DFT results

Ba2Sn3Sb6 (space group Pnma) / r2SCAN+rVV10 / Sb 5s PDOS per atom integrated over occupied states: 1.7 / mean energy of the filled antimony 5s states measured from the valence band edge: -9.25 eV / Sb 5p PDOS per atom integrated over occupied states: 3.6 / mean energy of the filled antimony 5p states measured from the valence band edge: -2.69 eV
As₂CoHf (space group P4/nmm, No. 129) / r2SCAN meta-GGA / As 4p PDOS per atom integrated over occupied states: 3.6 / band center ε_4p − EF of occupied As states: -4.62 eV
AlNaOSe (space group Pmc2₁, No. 26) / r2SCAN meta-GGA / first-neighbor distance r(Al–O): 1.75 Å / first-neighbor distance r(Al–Se): 2.41 Å / first-neighbor distance r(Na–O): 2.46 Å
Br₆CsTa (space group F4̄3m, No. 216) / r2SCAN+rVV10 / energy above the convex hull: 31 meV atom⁻¹ / cohesive energy of the solid: 3.59 eV per atom / density ρ: 4.45 g/cc / spin-orbit-corrected formation energy per atom: -1.337 eV per atom
Mg₂Rb₂S₂Se (space group C2/m, No. 12) / r2SCAN+rVV10 / electron DOS effective mass: 0.32 mₑ / Nc at 300 K: 4.6e+18 per cm³ / ΔE to next CB: 1.65 eV / hole effective mass mh*: 1.4 mₑ / hole DOS effective mass: 3.8 mₑ / VB effective density of states at 300 K: 1.9e+20 per cm³
CaSb₄V₃ (space group Fmmm, No. 69) / r2SCAN meta-GGA / electronic density of states at the Fermi level N(EF): 0.44 per eV per atom
Cu₂La (space group P6/mmm, No. 191) / r2SCAN meta-GGA / principal EFG component Vzz at the La site: -0.37 ×10²¹ V/m² / La-site field-gradient asymmetry parameter: 0.00 / magnitude of the La quadrupole coupling constant: 1.83 MHz / highest zero-field quadrupole resonance frequency of the La nuclei: 0.393 MHz / principal EFG component Vzz at the Cu site: 5.97 ×10²¹ V/m² / Cu-site field-gradient asymmetry parameter: 0.00
AuCuK₄Sb₂ (space group C2/m, No. 12) / r2SCAN+rVV10 / electron DOS effective mass: 0.49 mₑ / Nc at 300 K: 8.6e+18 per cm³ / ΔE to next CB: 0.33 eV / hole effective mass mh*: 1.8 mₑ / hole DOS effective mass: 1.7 mₑ / VB effective density of states at 300 K: 5.4e+19 per cm³
AlMg₁₄Sn (space group Amm2, No. 38) / r2SCAN meta-GGA / average Bader charge of Al: -2.89 e / average Bader charge of Sn: -2.65 e
InKSrTe₃ (space group Cmcm, No. 63) / r2SCAN+rVV10 / calculated energy band gap: 1.10 eV
CaO₁₂Pu₃Tl₄ (space group Im3̄m, No. 229) / r2SCAN shifted to the HSE06 gap / direct optical absorption coefficient α at λ = 589 nm: 8.7 per μm / ideal solar cell efficiency η (thickness L = 0.5 μm, direct absorption): 19.7 %
AsBa₂ (space group I4/mmm, No. 139) / r2SCAN+rVV10 / C11: 51.9 GPa / C12: 6.8 GPa / C13: 19.8 GPa / C33: 77.6 GPa / C44: 12.4 GPa / C66: 20.5 GPa
Nb₄Ta₅Ti (space group P4/mmm, No. 123) / r2SCAN meta-GGA / average Bader charge of Ti: 0.91 e / average Bader charge of Ta: -0.24 e / average Bader charge of Nb: 0.07 e
TaNb5W2 (space group I4/mmm) / r2SCAN meta-GGA / bare Drude plasma energy: 7.68 eV / minimum unscreened plasma energy over polarizations: 7.14 eV / energy of the lowest plasmon mode: 11.66 eV / plasmonic figure of merit −ε′/ε″ at 633 nm: 0.07 / solar absorptivity of the opaque material: 33 % / T_vis of a 10 nm film: 20 %
NbO₆Ra₂Sc (space group Fm3̄m, No. 225) / r2SCAN meta-GGA / V/N: 14.5 Å³ per atom
CuF₈H₂Hg (space group P1̄, No. 2) / r2SCAN+rVV10 / ΔEf: -1.46 eV per atom
AgBaO₈S₂ (space group C2/m, No. 12) / r2SCAN meta-GGA / average on-site plus induced spin moment μs per Ag: 1 μ_B
AgCs₂F₆ (space group I4/mmm, No. 139) / r2SCAN meta-GGA / ΔEf: -2.03 eV per atom
Cu₂MnNi₉ (space group P4/mmm, No. 123) / r2SCAN meta-GGA (remark: metallic, and in good metals electrons carry most of the heat) / B/G: 2.20 / longitudinal sound velocity vL: 5.94 km/s / transverse wave speed cT: 3.16 km/s / mean sound velocity vm: 3.53 km/s / Debye temperature TD: 475 K / minimum lattice thermal conductivity: 1.4 W/m-K
La3Pt8Ag (space group R3m) / r2SCAN meta-GGA / ρλ figure of merit along the worst transport axis: 20.9 ×10⁻¹⁶ Ω m²
C₃Ca₂K₂O₉ (space group R3, No. 146) / r2SCAN meta-GGA / K 3p PDOS per atom integrated over occupied states: 6.0 / mean energy of the filled potassium 3p states measured from the valence band edge: -12.05 eV / C 2p PDOS per atom integrated over occupied states: 1.4 / mean energy of the filled carbon 2p states measured from the valence band edge: -5.79 eV / O 2p PDOS per atom integrated over occupied states: 4.9 / mean energy of the filled oxygen 2p states measured from the valence band edge: -2.93 eV
As₆Pa₂Rb₃U (space group C2/m, No. 12) / r2SCAN+rVV10 / Bader volume averaged over Rb sites: 29.4 Å3 / Bader volume averaged over Pa sites: 22.0 Å3 / Bader volume averaged over U sites: 21.7 Å3 / Bader volume averaged over As sites: 36.3 Å3
Ag₆CaMg (space group Pmm2, No. 25) / r2SCAN meta-GGA / CIELAB lightness L*: 93 / a* value: -1 / CIELAB b*: 7 / chroma in the CIE L*a*b* colour space: 7
H₂KS₂Tl (space group I4/m, No. 87) / r2SCAN meta-GGA / first-neighbor distance r(H–S): 1.35 Å / first-neighbor distance r(Tl–S): 3.17 Å / first-neighbor distance r(K–S): 3.24 Å
Na2TiSi4O11·2H2O (space group P4212) / r2SCAN meta-GGA / shear elastic modulus: 27.8 GPa / Young's modulus of elasticity: 70.7 GPa / Poisson's ratio ν: 0.27 / density ρ: 2.41 g/cc / bulk modulus under hydrostatic loading: 48.0 GPa / universal anisotropy index (5G_V/GR + KV/KR − 6): 1.0
Pt₁₂VZr₃ (space group P4/mmm, No. 123) / r2SCAN meta-GGA / principal EFG component Vzz at the V site: 0.63 ×10²¹ V/m² / V-site field-gradient asymmetry parameter: 0.00 / magnitude of the V quadrupole coupling constant: 0.792 MHz / highest zero-field quadrupole resonance frequency of the V nuclei: 0.170 MHz
Ba₂F₂O₂Pd (space group I4/mmm, No. 139) / r2SCAN meta-GGA / R at λ = 450 nm: 15 % / R at λ = 550 nm: 11 % / R at λ = 633 nm: 9 % / R at λ = 650 nm: 8 %
CuFrMgSe₂ (space group Cmme, No. 67) / r2SCAN+rVV10 / principal EFG component Vzz at the Mg site: 0.63 ×10²¹ V/m² / Mg-site field-gradient asymmetry parameter: 0.55 / magnitude of the Mg quadrupole coupling constant: 3.02 MHz / highest zero-field quadrupole resonance frequency of the Mg nuclei: 0.861 MHz / principal EFG component Vzz at the Se site: 5.64 ×10²¹ V/m² / Se-site field-gradient asymmetry parameter: 0.62
K₂MgNpO₆ (space group Fm3̄m, No. 225) / r2SCAN meta-GGA / calculated Eg (with SOC): 0.00 eV
Cl₈NpPb₂Tl (space group Pmmm, No. 47) / r2SCAN+rVV10 / magnitude of the Np spin magnetic moment with spin-orbit coupling: 3.61 μ_B / total spin magnetic moment with spin-orbit coupling: 3.88 μB per formula unit
La2Ag3Al5 (space group P-4m2) / r2SCAN meta-GGA / λ at the reflectance dip: 750 nm / reflectance R(λ_dip): 58 %
MoN₂Na₄O₂ (space group P1̄, No. 2) / r2SCAN meta-GGA / conduction-band effective mass: 0.91 mₑ